Computed values

Crystal, Case, Method, Remark, "Log10 of the equilibrium fractional coverage by the intact molecule, ignoring reactions (250 °C)"
"SiOCH, modeled as methylated amorphous SiO2 with 2.8 Si-CH3 and 1.4 OH per nm²", "bis(ethylcyclopentadienyl)ruthenium adsorbed on a full inhibitor layer of hexamethyldisilazane (bound by SiMe3(NHSiMe3) + H* → SiC3H9* + SiC3H11N; 0.7 per nm²), A = 1.45 nm², P = 10 Pa", transition-state theory on r2SCAN+rVV10, not checked against measurements; one patch of a glass that a learned potential made; the slab may have a lower form; with estimated vibrations, -8.3
amorphous Al2O3 with 7.2 OH per nm², "trimethylgallium adsorbed, 1.11 nm² cell, gas at 10 Pa", transition-state theory on HSE06-D3(BJ)//r2SCAN+rVV10, not checked against measurements; includes a surface proton's move; one patch of a glass that a learned potential made; the slab has a lower form, -2.1
bare tungsten(110), "tetrakis(dimethylamido)hafnium adsorbed on a full inhibitor layer of hexafluoroacetylacetone (enol) (bound by Hhfac → C5HO2F6* + ½ H2; 2.0 per nm²), A = 1.48 nm², P = 10 Pa", transition-state theory on optB88-vdW//r2SCAN+rVV10, not checked against measurements; with estimated vibrations, -4.6
a-Si3N4 with an areal density of 4.3 per nm² for NH2 and 4.3 per nm² for NH, "H2 adsorbed on a full inhibitor layer of 1,2,4-triazole (bound by triazole + NH2* → C2H2N3* + NH3; 3.4 per nm²), A = 1.16 nm², P = 10 Pa", transition-state theory on optB88-vdW//r2SCAN+rVV10, r2SCAN+rVV10 missed its lab check on layers' densities and losses; one patch of a glass that a learned potential made; the slab has a lower form, -8.0
bare ruthenium(0001), "methoxo(methyl)bis(methylcyclopentadienyl)hafnium adsorbed on a full inhibitor layer of pyridine (bound by pyridine → pyridine*; 2.5 per nm²), A = 1.57 nm², P = 10 Pa", transition-state theory on optB88-vdW//r2SCAN+rVV10, not checked against measurements; with estimated vibrations, -5.7
a-HfO2 (6.7 OH/nm²), "tetrakis(dimethylamido)hafnium adsorbed on a full inhibitor layer of ethanethiol (bound by EtSH + OH* → C2H5S* + H2O; 3.3 per nm²), less one molecule per cell,, A = 1.19 nm², P = 10 Pa", transition-state theory on r2SCAN+rVV10, not checked against measurements; one patch of a glass that a learned potential made; with estimated vibrations, -4.0